compound; symmetry; system; method; remark; result; lab value
MgZn2WN4; #121; Sb incorporated on the Mg sublattice (Sb_Mg), 1/5 substitution; r2SCAN; -; "calculated width of the largest electronic gap close to E_F 1.128 eV; calculated occupied-unoccupied gap 0.542 eV"; -
Rh2O3(II); -; (100) surface, 14.5 Å thick film; r2SCAN; -; calculated bandgap 0.8 eV; bulk Rh2O3 (I, R-3c): band gap 1.4 eV
CaYPt4Sn2; P-6m2; neutral Pt vacancy (next to 1 Ca, 4 Pt, 3 Sn and 3 Y), 32-atom cell; LDA; -; average DOS within approximately ±0.4 eV of the Fermi level 0.503 states/eV per atom; -
Ba2CaAu; #123; neutral vacant Au site (Va_Au), 32-site supercell, all Δμ = 0 relative to the elemental phases; r2SCAN; -; E_f 1.7 eV; -
Zr3Ti4NiSi8; #6; neutral vacant Si site (Va_Si) (site 4 of 8), 32 atoms/cell; r2SCAN; -; "mean outward displacement of first-shell atoms from the defect site -0.001 Å; largest displacement of a host atom 0.148 Å"; -
YTlSeTe; #187; (11-20) surface, 8.4 Å thick film; HSEsol; doubtful: it includes the strain energy of another functional's geometry; surface formation energy 0.5 J/m^2; -
Pt2Ag3; #84; -; PBEsol; -; wavenumber of the lowest-lying optical phonon at the Brillouin zone centre (negative if imaginary) 87.57 cm-1; -
Ti5FeN6; C2/m; neutral N vacancy (site 2 of 2), 36-atom cell, from the pure elements; HSE06; "not the ground state; doubtful: it includes the strain energy of another functional's geometry"; E_f 2.3 eV; -
CaYAgS3; #11; (100) surface, 14.6 Å thick film; r²SCAN+SOC; -; electron affinity (EA) 4.4 eV; -
ordered AlP0.2As0.2Sb0.6; #44; -; sX-LDA; -; calculated bandgap 1.3 eV; -
AuSn5P4; #139; -; r2SCAN; -; V/N 22 Å^3/atom; -
LaFe; #166; (11-20) surface, 5.9 Å thick film; HSEsol; -; calculated bandgap 0.0 eV; -